Calculated properties

Q: What does r2SCAN+U and HSE06 give for K3Co2F7 (C2)?
A: The elastic tensor component C46 is -1.3 GPa.

Task: estimate the r2SCAN and HSE06 result for monoclinic cobaltous iodate (P21, No. 4).
Answer: elastic tensor component C11 100 GPa, elastic tensor component C12 24.9 GPa, elastic tensor component C13 39.5 GPa, elastic tensor component C22 28.4 GPa, elastic tensor component C23 33.1 GPa and elastic tensor component C33 100 GPa

Q: What does r2SCAN and HSE06 give for La3NiAlS7 (P63)?
A: The elastic tensor component C11 is 108 GPa, the elastic tensor component C12 is 35.2 GPa, the elastic tensor component C13 is 48.9 GPa, the elastic tensor component C33 is 62.1 GPa and the elastic tensor component C44 is 35.7 GPa.

Q: What does r2SCAN meta-GGA give for CaSnTeO6 (P312)?
A: The elastic tensor component C11 is 253 GPa, the elastic tensor component C12 is 118 GPa, the elastic tensor component C13 is 56.0 GPa, the elastic tensor component C33 is 112 GPa, the elastic tensor component C44 is 46.0 GPa and the elastic tensor component C15 is -10.3 GPa.

Q: What does r2SCAN+rVV10 and r2SCAN give for cubic K3BiS3 (P213, No. 198)?
A: The elastic tensor component C11 is 37.5 GPa, the elastic tensor component C12 is 9.9 GPa and the elastic tensor component C44 is 9.9 GPa.

Task: estimate the r2SCAN meta-GGA result for rhombohedral Ba4Ta2WO12 (R3m, No. 160).
Answer: elastic tensor component C11 242 GPa, elastic tensor component C12 79.1 GPa, elastic tensor component C13 68.0 GPa, elastic tensor component C33 185 GPa, elastic tensor component C44 52.1 GPa and elastic tensor component C14 15.6 GPa

Q: What does r2SCAN meta-GGA give for monoclinic YAl3N4 (Cm, No. 8)?
A: The elastic tensor component C46 is -4.2 GPa.

Task: estimate the r2SCAN meta-GGA result for monoclinic Ga4SnS7 (Pc, No. 7).
Answer: elastic tensor component C46 0.2 GPa

Task: estimate the r2SCAN+rVV10 and HSE06 result for tetragonal AgMn2InSe4 (I-42m, No. 121).
Answer: elastic tensor component C11 65.6 GPa, elastic tensor component C12 49.4 GPa, elastic tensor component C13 49.1 GPa, elastic tensor component C33 63.4 GPa, elastic tensor component C44 18.0 GPa and elastic tensor component C66 18.9 GPa

Q: What does r2SCAN+U and HSE06 give for rhombohedral TaV2MoO6 (R3, No. 146)?
A: The elastic tensor component C15 is 10.8 GPa.

Q: What does r2SCAN meta-GGA give for monoclinic SrAlSiN3 (P21, No. 4)?
A: The elastic tensor component C44 is 94.6 GPa, the elastic tensor component C55 is 112 GPa, the elastic tensor component C66 is 98.1 GPa, the elastic tensor component C15 is -36.1 GPa, the elastic tensor component C25 is 27.9 GPa and the elastic tensor component C35 is 19.2 GPa.

Task: estimate the r2SCAN meta-GGA result for tetragonal BeCdGe2As4 (I-4, No. 82).
Answer: elastic tensor component C11 107 GPa, elastic tensor component C12 48.0 GPa, elastic tensor component C13 49.1 GPa, elastic tensor component C33 108 GPa, elastic tensor component C44 53.0 GPa and elastic tensor component C66 51.7 GPa

Task: estimate the r2SCAN meta-GGA result for hexagonal Er3CuSiS7 (P63, No. 173).
Answer: elastic tensor component C11 140 GPa, elastic tensor component C12 45.1 GPa, elastic tensor component C13 58.5 GPa, elastic tensor component C33 80.4 GPa and elastic tensor component C44 42.1 GPa

Q: What does r2SCAN+U and HSE06 give for trigonal MgFeTeO6 (P312, No. 149)?
A: The elastic tensor component C11 is 264 GPa, the elastic tensor component C12 is 129 GPa, the elastic tensor component C13 is 58.5 GPa, the elastic tensor component C33 is 155 GPa, the elastic tensor component C44 is 45.2 GPa and the elastic tensor component C15 is -0.6 GPa.

Task: estimate the r2SCAN meta-GGA result for monoclinic Ag2CdSiSeS3 (Cm, No. 8).
Answer: elastic tensor component C44 21.3 GPa, elastic tensor component C55 17.3 GPa, elastic tensor component C66 10.5 GPa, elastic tensor component C15 0.1 GPa, elastic tensor component C25 1.2 GPa and elastic tensor component C35 1.4 GPa

Task: estimate the r2SCAN+U and HSE06 result for LiMnP3O9 (P212121).
Answer: elastic tensor component C11 132 GPa, elastic tensor component C12 59.6 GPa, elastic tensor component C13 50.1 GPa, elastic tensor component C22 141 GPa, elastic tensor component C23 37.6 GPa and elastic tensor component C33 141 GPa

Task: estimate the r2SCAN meta-GGA result for cubic TaRhGe (F-43m, No. 216).
Answer: elastic tensor component C11 274 GPa, elastic tensor component C12 164 GPa and elastic tensor component C44 101 GPa

Task: estimate the r2SCAN+rVV10 and r2SCAN result for tetragonal AgInGeSe4 (I-4, No. 82).
Answer: elastic tensor component C16 1.4 GPa

Task: estimate the r2SCAN meta-GGA result for trigonal strontium tantalum gallium silicate (P321, No. 150).
Answer: elastic tensor component C11 158 GPa, elastic tensor component C12 68.1 GPa, elastic tensor component C13 76.1 GPa, elastic tensor component C33 201 GPa, elastic tensor component C44 55.2 GPa and elastic tensor component C14 3.1 GPa

Q: What does r2SCAN meta-GGA give for Cd2SnSiP4 (I-4)?
A: The elastic tensor component C11 is 108 GPa, the elastic tensor component C12 is 54.1 GPa, the elastic tensor component C13 is 58.9 GPa, the elastic tensor component C33 is 98.4 GPa, the elastic tensor component C44 is 48.8 GPa and the elastic tensor component C66 is 46.2 GPa.

Task: estimate the r2SCAN meta-GGA result for orthorhombic Sr2MgZrS5 (Cmc21, No. 36).
Answer: elastic tensor component C44 27.5 GPa, elastic tensor component C55 23.2 GPa and elastic tensor component C66 32.3 GPa

Q: What does r2SCAN meta-GGA give for orthorhombic lithium dihydrogen phosphite (Pna21, No. 33)?
A: The elastic tensor component C11 is 70.5 GPa, the elastic tensor component C12 is 18.2 GPa, the elastic tensor component C13 is 18.0 GPa, the elastic tensor component C22 is 41.0 GPa, the elastic tensor component C23 is 22.3 GPa and the elastic tensor component C33 is 50.0 GPa.

Task: estimate the r2SCAN+rVV10 and r2SCAN result for monoclinic Mg3Se2S (Cc, No. 9).
Answer: elastic tensor component C44 15.8 GPa, elastic tensor component C55 15.7 GPa, elastic tensor component C66 21.6 GPa, elastic tensor component C15 8.4 GPa, elastic tensor component C25 -8.2 GPa and elastic tensor component C35 0.0 GPa

Q: What does r2SCAN meta-GGA give for rhombohedral SrAl2O(BO3)2 (R32, No. 155)?
A: The elastic tensor component C11 is 189 GPa, the elastic tensor component C12 is 61.7 GPa, the elastic tensor component C13 is 67.2 GPa, the elastic tensor component C33 is 151 GPa, the elastic tensor component C44 is 11.3 GPa and the elastic tensor component C14 is 7.4 GPa.